Calculated properties

crystal, case, theory, remark, BE(C 1s) relative to E_vac of the surface prior to adsorption (single-line experimental calibration) [eV]
a-SiO2 (4.1 OH/nm²), "C atom (in a molecule with no bond to the surface; bonded to 3 H and C; one of 3 alike) of intact adsorbed tBuCOOH, surface concentration Γ = 0.69 nm⁻²", HSE06 ΔSCF on r2SCAN+rVV10 geometries, "its lab check passed, but had no case like this; one small patch, and a learned potential made the glass; the surface is metastable, as it has a lower form", 290.13